Relaxed structures from a DFT study of the reaction H2S → SH* + H* (dissociative adsorption) on bare monoclinic WO3(001)

They can include metastable forms and reference structures, such as a clean host or a free molecule. Learned potentials proposed many of the starting structures, and made any amorphous part.

A slab (H2O96SW32), relaxed in r2SCAN+rVV10 with the first 64 atoms held:
131
Lattice="10.4162 0 0 -0.0416 10.4161 0 0 0 30" pbc="T T F"
O 4.424 1.112 6
O 9.318 1.441 6.007
O 9.612 6.32 6
O 4.089 6.649 6.007
W 4.149 1.048 7.661
W 9.277 1.123 7.662
O 8.126 4.812 7.746
O 2.88 4.854 7.699
W 4.048 6.331 7.662
W 9.336 6.256 7.661
O 2.897 10.02 7.746
O 8.067 10.062 7.699
O 2.665 2.281 7.782
O 5.561 5.127 7.781
O 7.852 7.489 7.782
O 0.332 10.335 7.781
O 7.856 2.3 8.171
O 0.109 2.528 8.24
O 5.28 2.561 8.194
O 0.368 5.108 8.168
O 2.628 7.508 8.171
O 5.297 7.737 8.24
O 0.051 7.769 8.194
O 5.555 10.316 8.168
W 1.564 3.659 8.407
W 6.673 3.763 8.408
W 6.751 8.867 8.407
W 1.444 8.971 8.408
O 9.296 0.739 9.964
O 3.805 1.02 9.976
O 4.067 5.947 9.964
O 8.992 6.228 9.976
O 1.916 3.687 10.095
O 6.723 4.072 10.104
O 7.103 8.895 10.095
O 1.494 9.28 10.104
W 4.215 0.994 11.665
W 9.344 1.102 11.664
O 0.459 2.131 11.727
O 5.624 2.179 11.666
O 8.207 2.538 11.728
O 0.05 4.708 11.725
W 9.402 6.202 11.665
W 4.115 6.31 11.664
O 5.646 7.339 11.727
O 0.395 7.387 11.666
O 2.979 7.746 11.728
O 5.237 9.916 11.725
O 3.039 2.491 12.233
O 5.211 4.751 12.222
O 2.626 5.152 12.223
O 8.226 7.699 12.233
O -0.018 9.959 12.222
O 7.813 10.36 12.223
W 1.601 3.622 12.293
W 6.707 3.693 12.293
O 7.883 5.107 12.284
W 6.788 8.83 12.293
W 1.478 8.902 12.293
O 2.654 10.315 12.284
O 4.554 1.029 13.857
O 9.432 1.367 13.868
O 9.741 6.237 13.857
O 4.203 6.575 13.868
O 6.741 3.255 13.977
O 1.205 3.585 13.988
O 1.514 8.461 13.976
O 6.391 8.795 13.988
W 9.467 0.917 15.549
O 3.068 4.717 15.549
W 4.236 6.126 15.549
W 9.342 6.195 15.548
W 4.161 0.987 15.561
O 2.73 2.131 15.635
O 8.326 4.668 15.609
O 5.746 5.087 15.624
O 7.906 7.334 15.608
O 3.099 9.881 15.629
O 8.26 9.921 15.552
O 0.52 10.295 15.617
O 7.972 2.083 16.115
O 5.304 2.497 16.121
O 0.489 5.13 16.102
O 2.739 7.29 16.111
O 0.062 7.702 16.111
O 5.69 10.335 16.108
O 0.134 2.444 16.18
W 6.829 3.514 16.179
W 1.539 3.622 16.175
O 5.318 7.653 16.183
W 1.592 8.718 16.174
W 6.73 8.823 16.174
O 9.459 0.544 17.729
O 4.219 5.746 17.729
O 9.034 6.133 17.74
O 3.909 0.929 17.775
O 1.935 3.631 17.868
O 6.896 3.89 17.88
O 7.156 8.798 17.863
O 1.627 9.071 17.875
W 9.519 0.85 19.425
W 4.282 6.057 19.424
W 9.385 6.163 19.429
W 4.227 0.963 19.488
O 0.492 2.045 19.64
O 5.698 2.092 19.569
O 5.688 7.239 19.637
O 0.432 7.276 19.606
O 5.354 9.881 19.618
O 8.348 2.34 19.676
O 0.138 4.705 19.686
O 3.111 7.537 19.664
O 3.099 2.388 19.981
O 5.37 4.677 20.048
O 2.804 5.046 20.104
O 8.048 4.999 20.15
O 8.302 7.561 20.059
W 6.809 8.779 20.141
O 0.127 9.885 20.058
O 2.786 10.187 20.059
O 7.987 10.247 20.081
W 6.916 3.495 20.151
W 1.623 3.578 20.164
W 1.676 8.696 20.156
O 6.849 3.168 21.816
O 1.369 3.476 21.831
O 1.663 8.412 21.822
O 6.501 8.739 21.811
S 4.446 0.935 22.306
H 5.506 1.761 22.449
H 5.165 10.242 22.439

A slab (H2O96SW32), relaxed in r2SCAN+rVV10 with the first 64 atoms held:
131
Lattice="10.4162 0 0 -0.0416 10.4161 0 0 0 30" pbc="T T F"
O 4.424 1.112 6
O 9.318 1.441 6.007
O 9.612 6.32 6
O 4.089 6.649 6.007
W 4.149 1.048 7.661
W 9.277 1.123 7.662
O 8.126 4.812 7.746
O 2.88 4.854 7.699
W 4.048 6.331 7.662
W 9.336 6.256 7.661
O 2.897 10.02 7.746
O 8.067 10.062 7.699
O 2.665 2.281 7.782
O 5.561 5.127 7.781
O 7.852 7.489 7.782
O 0.332 10.335 7.781
O 7.856 2.3 8.171
O 0.109 2.528 8.24
O 5.28 2.561 8.194
O 0.368 5.108 8.168
O 2.628 7.508 8.171
O 5.297 7.737 8.24
O 0.051 7.769 8.194
O 5.555 10.316 8.168
W 1.564 3.659 8.407
W 6.673 3.763 8.408
W 6.751 8.867 8.407
W 1.444 8.971 8.408
O 9.296 0.739 9.964
O 3.805 1.02 9.976
O 4.067 5.947 9.964
O 8.992 6.228 9.976
O 1.916 3.687 10.095
O 6.723 4.072 10.104
O 7.103 8.895 10.095
O 1.494 9.28 10.104
W 4.215 0.994 11.665
W 9.344 1.102 11.664
O 0.459 2.131 11.727
O 5.624 2.179 11.666
O 8.207 2.538 11.728
O 0.05 4.708 11.725
W 9.402 6.202 11.665
W 4.115 6.31 11.664
O 5.646 7.339 11.727
O 0.395 7.387 11.666
O 2.979 7.746 11.728
O 5.237 9.916 11.725
O 3.039 2.491 12.233
O 5.211 4.751 12.222
O 2.626 5.152 12.223
O 8.226 7.699 12.233
O -0.018 9.959 12.222
O 7.813 10.36 12.223
W 1.601 3.622 12.293
W 6.707 3.693 12.293
O 7.883 5.107 12.284
W 6.788 8.83 12.293
W 1.478 8.902 12.293
O 2.654 10.315 12.284
O 4.554 1.029 13.857
O 9.432 1.367 13.868
O 9.741 6.237 13.857
O 4.203 6.575 13.868
O 6.744 3.252 13.976
O 1.203 3.589 13.988
O 1.515 8.462 13.977
O 6.392 8.795 13.988
W 9.469 0.917 15.549
W 4.153 0.992 15.548
W 4.242 6.124 15.548
O 2.717 2.128 15.603
O 3.073 4.714 15.554
O 8.329 4.674 15.631
O 5.75 5.086 15.614
W 9.346 6.199 15.561
O 7.916 7.34 15.632
O 3.098 9.878 15.612
O 8.255 9.925 15.552
O 0.519 10.294 15.62
O 7.969 2.08 16.114
O 5.291 2.496 16.108
O 0.5 5.127 16.11
O 2.745 7.29 16.118
O 0.077 7.706 16.119
O 5.674 10.34 16.105
O 0.13 2.445 16.181
W 6.825 3.508 16.173
W 1.541 3.619 16.173
O 5.321 7.652 16.177
W 1.604 8.72 16.179
W 6.724 8.834 16.175
O 9.458 0.532 17.728
O 3.839 0.938 17.74
O 4.24 5.748 17.729
O 9.091 6.146 17.775
O 1.966 3.589 17.862
O 6.858 3.862 17.874
O 7.116 8.839 17.868
O 1.667 9.097 17.879
W 9.519 0.837 19.425
W 4.185 0.974 19.429
W 4.297 6.046 19.427
W 9.399 6.192 19.49
O 0.504 2.03 19.642
O 5.666 2.066 19.603
O 0.163 4.68 19.62
O 0.471 7.3 19.57
O 8.349 2.329 19.663
O 5.68 7.253 19.651
O 3.126 7.548 19.674
O 5.319 9.919 19.693
O 8.283 7.605 19.978
O 0.144 9.881 20.049
O 3.115 2.363 20.056
W 1.601 3.584 20.137
O 5.362 4.671 20.055
O 2.801 5.041 20.075
O 8.017 4.98 20.057
W 1.7 8.694 20.148
O 2.818 10.21 20.145
O 7.99 10.256 20.097
W 6.918 3.478 20.152
W 6.788 8.8 20.165
O 6.9 3.198 21.819
O 1.307 3.544 21.81
O 1.631 8.372 21.814
O 6.553 8.699 21.834
S 9.627 6.152 22.307
H 10.391 5.044 22.435
H 0.27 6.98 22.449

A slab (H2O96SW32), relaxed in r2SCAN+rVV10 with the first 64 atoms held:
131
Lattice="10.4162 0 0 -0.0416 10.4161 0 0 0 30" pbc="T T F"
O 4.424 1.112 6
O 9.318 1.441 6.007
O 9.612 6.32 6
O 4.089 6.649 6.007
W 4.149 1.048 7.661
W 9.276 1.123 7.662
O 8.126 4.812 7.746
O 2.88 4.854 7.699
W 4.048 6.331 7.662
W 9.336 6.256 7.661
O 2.897 10.02 7.746
O 8.067 10.062 7.699
O 2.665 2.281 7.782
O 5.56 5.126 7.781
O 7.852 7.489 7.782
O 0.332 10.335 7.781
O 7.856 2.3 8.171
O 0.109 2.528 8.24
O 5.28 2.56 8.194
O 0.368 5.108 8.168
O 2.628 7.508 8.171
O 5.297 7.736 8.24
O 0.051 7.768 8.194
O 5.555 10.316 8.168
W 1.564 3.659 8.407
W 6.672 3.763 8.408
W 6.751 8.867 8.407
W 1.444 8.971 8.408
O 9.296 0.739 9.964
O 3.805 1.02 9.976
O 4.067 5.947 9.964
O 8.992 6.228 9.976
O 1.916 3.687 10.095
O 6.723 4.072 10.104
O 7.103 8.895 10.095
O 1.494 9.28 10.104
W 4.214 0.994 11.665
W 9.344 1.102 11.664
O 0.459 2.131 11.727
O 5.624 2.179 11.666
O 8.207 2.538 11.728
O 0.05 4.708 11.725
W 9.402 6.202 11.665
W 4.115 6.31 11.664
O 5.646 7.339 11.727
O 0.395 7.387 11.666
O 2.978 7.746 11.728
O 5.237 9.916 11.725
O 3.039 2.491 12.233
O 5.211 4.751 12.222
O 2.626 5.152 12.223
O 8.226 7.699 12.233
O -0.018 9.959 12.222
O 7.813 10.36 12.223
W 1.601 3.622 12.293
W 6.707 3.694 12.293
O 7.883 5.107 12.284
W 6.788 8.83 12.293
W 1.478 8.902 12.293
O 2.654 10.315 12.284
O 4.554 1.029 13.857
O 9.432 1.367 13.868
O 9.741 6.237 13.857
O 4.203 6.575 13.868
O 6.737 3.254 13.977
O 1.202 3.595 13.988
O 1.505 8.463 13.977
O 6.388 8.803 13.988
W 4.143 0.992 15.548
W 4.236 6.129 15.548
W 9.333 6.204 15.549
W 9.465 0.927 15.561
O 2.717 2.134 15.608
O 3.067 4.715 15.551
O 8.32 4.678 15.616
O 5.744 5.087 15.613
O 7.905 7.347 15.601
O 3.09 9.879 15.605
O 8.249 9.935 15.571
O 0.509 10.296 15.64
O 7.965 2.096 16.114
O 5.291 2.495 16.121
O 0.487 5.136 16.115
O 2.733 7.283 16.102
O 0.063 7.706 16.126
O 5.666 10.337 16.121
O 0.132 2.456 16.174
W 6.815 3.516 16.176
W 1.536 3.634 16.175
O 5.311 7.653 16.171
W 1.595 8.717 16.176
W 6.718 8.835 16.173
O 3.822 0.933 17.736
O 4.228 5.745 17.73
O 9.019 6.148 17.737
O 9.45 0.606 17.761
O 1.954 3.62 17.867
O 6.862 3.897 17.876
O 7.12 8.787 17.863
O 1.686 9.07 17.876
W 4.182 0.973 19.422
W 4.29 6.041 19.429
W 9.373 6.189 19.425
W 9.527 0.852 19.486
O 0.52 2.057 19.612
O 5.658 2.068 19.577
O 8.324 2.364 19.611
O 0.448 7.26 19.588
O 0.134 4.702 19.676
O 5.683 7.237 19.651
O 3.123 7.529 19.691
O 5.306 9.904 19.669
O 3.107 2.36 20.044
O 8.298 7.57 20.046
O 0.158 9.844 19.962
O 7.955 10.23 20.01
W 6.925 3.486 20.133
W 1.597 3.587 20.147
O 5.364 4.669 20.06
O 2.803 5.034 20.093
O 8.043 4.998 20.139
W 1.696 8.689 20.159
W 6.776 8.79 20.152
O 2.816 10.199 20.152
O 6.902 3.132 21.795
O 1.32 3.49 21.82
O 1.602 8.398 21.821
O 6.54 8.745 21.825
S 9.502 1.063 22.298
H 8.422 1.867 22.413
H 10.37 2.088 22.452

A slab (H2O96SW32), relaxed in r2SCAN+rVV10 with the first 64 atoms held:
131
Lattice="10.4162 0 0 -0.0416 10.4161 0 0 0 30" pbc="T T F"
O 4.424 1.112 6
O 9.318 1.441 6.007
O 9.612 6.32 6
O 4.089 6.649 6.007
W 4.149 1.048 7.661
W 9.276 1.123 7.662
O 8.126 4.812 7.746
O 2.88 4.854 7.699
W 4.048 6.331 7.662
W 9.336 6.256 7.661
O 2.897 10.02 7.746
O 8.067 10.062 7.699
O 2.665 2.281 7.782
O 5.56 5.126 7.781
O 7.852 7.489 7.782
O 0.332 10.335 7.781
O 7.856 2.3 8.171
O 0.109 2.528 8.24
O 5.28 2.56 8.194
O 0.368 5.108 8.168
O 2.628 7.508 8.171
O 5.297 7.736 8.24
O 0.051 7.768 8.194
O 5.555 10.316 8.168
W 1.564 3.659 8.407
W 6.672 3.763 8.408
W 6.751 8.867 8.407
W 1.444 8.971 8.408
O 9.296 0.739 9.964
O 3.805 1.02 9.976
O 4.067 5.947 9.964
O 8.992 6.228 9.976
O 1.916 3.687 10.095
O 6.723 4.072 10.104
O 7.103 8.895 10.095
O 1.494 9.28 10.104
W 4.214 0.994 11.665
W 9.344 1.102 11.664
O 0.459 2.131 11.727
O 5.624 2.179 11.666
O 8.207 2.538 11.728
O 0.05 4.708 11.725
W 9.402 6.202 11.665
W 4.115 6.31 11.664
O 5.646 7.339 11.727
O 0.395 7.387 11.666
O 2.978 7.746 11.728
O 5.237 9.916 11.725
O 3.039 2.491 12.233
O 5.211 4.751 12.222
O 2.626 5.152 12.223
O 8.226 7.699 12.233
O -0.018 9.959 12.222
O 7.813 10.36 12.223
W 1.601 3.622 12.293
W 6.707 3.694 12.293
O 7.883 5.107 12.284
W 6.788 8.83 12.293
W 1.478 8.902 12.293
O 2.654 10.315 12.284
O 4.554 1.029 13.857
O 9.432 1.367 13.868
O 9.741 6.237 13.857
O 4.203 6.575 13.868
O 6.739 3.251 13.976
O 1.192 3.585 13.986
O 1.512 8.463 13.976
O 6.386 8.792 13.987
W 9.464 0.918 15.549
W 4.158 0.98 15.544
O 3.081 4.708 15.531
W 4.236 6.132 15.549
O 8.251 9.924 15.531
O 2.703 2.107 15.556
O 8.325 4.665 15.626
O 5.747 5.095 15.618
W 9.35 6.188 15.581
O 7.919 7.335 15.645
O 3.101 9.87 15.606
O 0.514 10.294 15.618
O 7.956 2.079 16.109
O 5.274 2.503 16.093
W 1.568 3.594 16.133
O 0.508 5.098 16.114
O 2.74 7.288 16.112
O 0.082 7.7 16.122
O 5.673 10.344 16.098
O 0.125 2.442 16.196
W 6.814 3.51 16.16
O 5.319 7.658 16.175
W 1.599 8.724 16.178
W 6.729 8.831 16.162
O 9.414 0.509 17.716
O 3.807 0.977 17.717
O 4.208 5.774 17.729
O 2.032 3.542 17.818
O 9.125 6.12 17.786
O 6.833 3.859 17.864
O 7.107 8.868 17.855
O 1.673 9.12 17.872
H 10.248 4.168 18.428
O 0.096 4.533 19.284
W 9.504 0.855 19.404
W 4.196 0.972 19.398
W 4.277 6.075 19.427
O 0.52 2.005 19.529
O 0.48 7.337 19.533
O 5.648 2.063 19.591
O 8.348 2.366 19.627
W 9.38 6.315 19.561
O 5.67 7.254 19.621
O 5.253 9.898 19.598
O 3.117 7.581 19.712
O 8.249 7.703 19.916
O 5.297 4.667 20.047
O 7.957 5.033 20.005
O 3.134 2.387 20.098
W 1.672 3.535 20.093
W 6.919 3.533 20.121
O 2.725 5.072 20.05
W 6.756 8.851 20.134
O 0.092 9.886 20.051
O 2.785 10.276 20.142
O 7.922 10.313 20.093
W 1.694 8.742 20.17
O 1.222 3.486 21.714
O 6.92 3.245 21.788
O 1.627 8.441 21.826
O 6.477 8.735 21.795
S 9.985 6.01 21.9
H 9.124 5.034 22.236
